{"compound": "Bi2AuLa", "space_group": "P4/nmm, no. 129", "system": "r2SCAN-relaxed structure", "method": "r2SCAN + Boltzmann transport with a constant mean free path", "remark": "this method missed its lab check; without dispersion, so weakly bound layers or chains may lie too far apart; may not be converged; the bands' parts of the mean Hall coefficient nearly cancel, so unequal scattering could change even its sign; so anisotropic that a polycrystal's value can lie far from the mean", "ordinary R_H at 295 K (H ∥ a, low-field limit, negative if electron-like) [×10⁻¹⁰ m³/C]": -1.23, "weak-field ordinary Hall constant at 295 K for a c-axis field (positive if hole-like) [×10⁻¹⁰ m³/C]": -0.664, "ordinary Hall effect (OHE) coefficient averaged over orientations at 295 K (weak field, negative for electrons) [×10⁻¹⁰ m³/C]": -1.04}
{"compound": "Rh3Li2B2", "space_group": "Pbam, no. 55", "system": "after r2SCAN structural relaxation, unit cell with c < a < b", "method": "PBEsol + Boltzmann transport with a constant mean free path", "remark": "the same calculation in r2SCAN missed its lab check; the mean Hall coefficient's sign depends on the scattering that is assumed", "ordinary R_H at 295 K (H ∥ a, low-field limit, negative if electron-like) [×10⁻¹⁰ m³/C]": 4.96, "initial slope dρ_H/dB of the ordinary Hall resistivity for B ∥ b at 295 K (negative if electron-like) [×10⁻¹⁰ m³/C]": 4.03, "weak-field ordinary Hall constant at 295 K for a c-axis field (positive if hole-like) [×10⁻¹⁰ m³/C]": -9.07, "ordinary Hall effect (OHE) coefficient averaged over orientations at 295 K (weak field, negative for electrons) [×10⁻¹⁰ m³/C]": -0.029}